{"formula": "Pt2PdGe", "sg": "Fmmm", "xc": "HSE06", "remark": "doubtful: the average over energy may be far from the value at the Fermi level itself, and can even change the other way", "density of states within about 0.2 eV of the Fermi level [states/eV per atom]": 0.138}
{"formula": "ScAuZnAl", "sg": "F-43m", "xc": "HSE06", "density of states within about 0.2 eV of the Fermi level [states/eV per atom]": 0.252, "mean Fermi velocity [10⁵ m/s]": 9.576, "shear modulus (Hill average) [GPa]": 36.77, "Young's modulus (Hill average) [GPa]": 98.99, "elastic constant C11 [GPa]": 131.4, "elastic constant C12 [GPa]": 95.06}